Compound; Symmetry; Case; Theory; Remark; Result; lab value
orthorhombic MgTe₂; Pbca, no. 61; temperature: 300; Boltzmann equation in PET-MAD, on a structure that the potential relaxed and DFT didn't; -; "average κ_L at 300 K (MLIP, BTE) 2.95 W/(m K); lattice contribution to the thermal conductivity at 300 K, maximum over all directions (Boltzmann transport, machine-learnt potential) 3.11 W/(m K); Boltzmann-transport lattice thermal conductivity κ_l along the poorest-conducting direction at 300 K from a machine-learned force field 2.74 W/(m K); highest-to-lowest directional ratio of lattice thermal conductivity κ_l at 300 K obtained by solving the BTE with a machine learning potential (MLP) 1.13; average isotopically pure lattice thermal conductivity at 300 K (BTE, machine-learning potential) 3.12 W/(m K); average phonon linewidth as a percentage of frequency at 300 K from a BTE calculation with a machine learning potential (MLP) 1.50 %"; -
hexagonal Ni₂MnS₃; P6₃/mmc, no. 194; -; Meep, on r²SCAN with the gap of HSE06; -; "WGP ER (λ = 193 nm) 35.9 dB; 193 nm transmittance as a wire-grid polarizer 25 %"; -
TlNbO2F2; Pc; -; r²SCAN+rVV10; without LO-TO splitting; highest-frequency Γ mode without LO–TO splitting 929 1/cm; -
CuGeSiBAs4; I-4; -; HSE06; -; computed smallest direct band-gap energy E_g,dir 0.55 eV; -
Na2Ta3S6; R32; -; r²SCAN with the coupling to phonons; -; electronic specific heat coefficient γ calculated with r2SCAN 12.19 mJ/(mol K²); -
orthorhombic MoRuIrB₆; Ama2, no. 40; -; r2SCAN; -; "crystallographic density D_x 9.20 g/cm^3; ΔE vs. competing phases -6 meV atom⁻¹; cohesive energy 6.57 eV per atom; total density of states (TDOS) at E_F 0.26 per eV per atom"; -
tetragonal PtZn₄(101) slab; I4/m, no. 87; -; r2SCAN; -; surface energy σ 1.22 J m-2; -
triclinic CaIr₄Sn₂Sb₁₀; P1, no. 1; -; r²SCAN+rVV10; -; "crystallographic density D_x 9.26 g/cm^3; ΔE vs. competing phases -7 meV atom⁻¹; cohesive energy 4.43 eV per atom"; -
Rb2CdZn2GeTe6; P212121; (010) surface; r2SCAN; -; surface energy σ 0.22 J m-2; -
rhombohedral Li₂MgNb₄O₈; R3̄m, no. 166; -; r2SCAN; -; computed E_g 1.69 eV; -
orthorhombic VSbO₃; Pnma, no. 62; -; r²SCAN+U; -; net spin moment 0.40 μB/atom; -
orthorhombic BaUO₄; Pbcm, no. 57; -; r²SCAN+U; -; volume per atom 16.2 Å³ per atom; -
tetragonal Rb₄Si₅O₁₂; P4₂/n, no. 86; -; r2SCAN; -; net spin moment 0.00 μB/atom; -
SrCN2; C2/m; -; r²SCANh; -; formation energy per atom -0.97 eV per atom; SrCN2 (phase not stated): formation enthalpy = -72.5 kcal/mol, or -0.786 eV/atom (298 K)
monoclinic AgZnGaS₃; Cm, no. 8; -; AMSET without the carriers' screening of phonons (r²SCAN's bands fitted to HSE06's, with spin-orbit coupling); -; "Fröhlich scattering fraction for holes in the impurity-free crystal at 600 K 93 %; ratio of the maximum p-type power factor along the best axis to the worst-axis power factor at the same carrier concentration (AMSET, 600 K) 73.3; (S²σ)_max for hole doping along the highest-PF axis (AMSET, T = 600 K) 18.9 μW/(cm K²); p-type conductivity at p = 10¹⁹ cm⁻³ and 600 K (AMSET) 9 S/cm; hole mobility at p = 10¹⁹ cm⁻³ and 600 K (AMSET) 5 cm² V⁻¹ s⁻¹"; -
monoclinic SrTh₄V₆O₂₄; C2, no. 5; -; r²SCAN+U; -; B_0 114 GPa; -
orthorhombic NaCuO₂; Pnma, no. 62; -; r²SCAN+U; -; B_0 71 GPa; -
rhombohedral CoAl(BO₃)₂; R3̄, no. 148; -; r²SCAN+U; -; formation energy per atom -2.46 eV per atom; -
NiGeO3; C2/c; -; Boltzmann equation in the hybrid HSE06; -; "fractional contribution of the wave-like channel to κ_ph at T = 300 K (BTE, HSE06 force constants) 3.57 %; mean fractional phonon linewidth ⟨Γ/ω⟩ at T = 300 K from HSE06 1.3 %"; -
Sr3Al2P4; C2/c; -; r²SCAN+rVV10; -; volume per atom 24.7 Å³ per atom; -
rhombohedral GaCrF₆; R32, no. 155; -; r²SCAN+U; -; "computed smallest direct band-gap energy E_g,dir 3.93 eV; computed band gap with SOC 3.90 eV"; -
MgGeP2; I-42d; -; r2SCAN; -; volume per atom 22.1 Å³ per atom; -
monoclinic In₃AsS₃; Cm, no. 8; -; r²SCAN+rVV10; -; "crystallographic density D_x 4.47 g/cm^3; ΔE vs. competing phases 73 meV atom⁻¹; cohesive energy 3.47 eV per atom"; -
monoclinic Ti₄O₅F; C2, no. 5; -; r2SCAN; -; B_0 190 GPa; -